Computed values

rutile tin(IV) oxide (space group P4₂/mnm), (001) slab, slab thickness = 6.4 Å
functional: PBE+D3
ionisation energy: 6.95 eV
experimental value: SnO2 (P42/mnm): ionisation energy 8.6 eV

Al2CS (space group R3m), (11-20) surface, 6.9 Å film
functional: PBEsol
ionisation energy: 4.89 eV

AgTlSe (space group Pnma), (010) slab, slab thickness = 9.2 Å
functional: PBE0@PBE
ionisation energy: 5.71 eV

monoclinic AlGaO₃, (100) slab, slab thickness = 11.8 Å
functional: LDA
ionisation energy: 7.20 eV

LaYO3 (space group C2/m), (010) surface, 3.8 Å film
functional: PBEsol
ionisation energy: 4.32 eV

Lu₂O₃ (lutetium sesquioxide) (space group P-3m1), (0001) slab, slab thickness = 11.3 Å
functional: PBE+D3
ionisation energy: 6.34 eV

AlF₃ (aluminium trifluoride), nanosheet
functional: PBE
ionisation energy: 10.63 eV

B3 aluminum monophosphide, (110) slab, slab thickness = 17.4 Å
functional: HSE06
ionisation energy: 6.18 eV

InGaPAs (space group P3m1), (11-20) slab, slab thickness = 8.3 Å
functional: PBE
ionisation energy: 5.26 eV

SnSiO₄ (space group Cmmm), (010) slab, slab thickness = 6.4 Å
functional: HSE06
ionisation energy: 8.72 eV

zinc-blende gallium monoarsenide (space group F-43m), (110) slab, slab thickness = 4.0 Å
functional: MS2
ionisation energy: 5.38 eV
experimental value: ionisation energy 5.5 eV (zinc blende, single crystal, (110) face, cleaved in UHV)

SrCaSbI (space group P4/mmm), (110) slab, slab thickness = 13.2 Å
functional: r2SCAN+D3(BJ)
ionisation energy: 3.66 eV

HfSeS (space group P3m1), nanosheet, layer count 2
functional: PBE+D3(BJ)
ionisation energy: 5.69 eV

Zn2NCl (space group Pna21), (010) surface, 3.6 Å film
functional: PBEsol
ionisation energy: 5.75 eV

SiGe (space group R-3m), (0001) slab, 19.4-Å-thick slab passivated with hydrogen
functional: r2SCAN
ionisation energy: 4.72 eV

Ge₃SSeTe (space group Cm), (010) slab, slab thickness = 6.0 Å
functional: LAK
ionisation energy: 5.13 eV